Calculated properties

With DFT-r2SCAN, we obtain for a vanadium interstitial in Si (lowest-energy configuration for each charge state) (remark: the spin is unsure) a principal value of the isotropic elastic dipole tensor, P, for q = 0 (positive = expansive) of 2.4 eV.